DFT results

With r²SCAN, we obtain for ErCo(CN)6 (No. 194) a mean phonon frequency (Er) of 138 cm-1, a mean phonon frequency (Co) of 359 cm-1, a mean phonon frequency (C) of 747 cm-1 and a mean phonon frequency (N) of 550 cm-1.

Calculations on ScIn(BO3)2 (No. 148) with r²SCAN yield an energy above hull of 0.0 meV/atom, a cohesive energy of 6.37 eV/atom and a density of 4.49 g/cm³.

With r²SCAN, we obtain for ZnNbO3F (No. 12) (at 300 K) a frequency below which heat is carried (50%) of 62 cm-1 and a frequency below which heat is carried (90%) of 277 cm-1.

With HSE06+SOC, we obtain for free holes in BaGa2SiS6 (No. 1) a Seebeck coefficient at 900 K (doping 1e+18 per cm³) of 799 μV/K, a Seebeck coefficient at 900 K (doping 1e+19 per cm³) of 600 μV/K, a Seebeck coefficient at 900 K (doping 1e+20 per cm³) of 402 μV/K and a Seebeck coefficient at 900 K (doping 1e+21 per cm³) of 204 μV/K.